First-principles data

SevenNet-l3i5 (machine-learned potential) predicts that Nb5V3Au4 in P1 (remark: doubtful: it relaxed to a cell whose proportions differ from the given one's by over 8%) has an energy of formation of -0.11 eV per atom. rVV10 gives Ge2S3Se in No. 6 a shear modulus (Hill average) of 20.14 GPa, a Young's modulus (Hill average) of 51.62 GPa and a Poisson's ratio (Hill average) of 0.282. LDA gives TaAlN in P4/nmm a density of states within about 0.2 eV of the Fermi level of 0.356 states/eV per atom. PBEsol gives LaHfN2 in R-3m a bulk modulus of 198 GPa. HSE06 predicts that Ca2Co4B4ON in No. 65 has a density of states within about 0.4 eV of the Fermi level of 0.253 states/eV per atom. PET-MAD-S 1.6 (machine-learned potential) gives HfVAl2 in I4/mmm a lowest optical phonon at the zone centre (negative if imaginary) of 99.58 cm⁻¹. PET-MAD-S 1.6 (machine-learned potential) gives the magnesium lead sulfide Mg3Pb4S7 in No. 166 (uniaxial ε_[0001] = +2.25%, ε⊥ = 0) a lowest optical phonon at the zone centre (negative if imaginary) of 28.59 cm⁻¹. PBEsol predicts that the hafnium zinc aluminum carbide Hf4ZnAlC2 in No. 187 has a lowest optical phonon at the zone centre (negative if imaginary) of 44.44 cm⁻¹.